Sc3Pd2Al2Ga2 (space group Pm, no. 6); optB88-vdW (remark: doubtful: it includes the strain energy of another functional's geometry); Sc3Pd2Ga4–Sc3Pd2Al4 mixing energy (P-6 endmembers as reference) -18.39 meV per atom
Sc3Pd2Al3Ga (space group P-6, no. 174); r2SCAN meta-GGA (remark: doubtful: the cell and its end members may not have kept one structure); Sc3Pd2Ga4–Sc3Pd2Al4 mixing energy (P-6 endmembers as reference) -50.96 meV per atom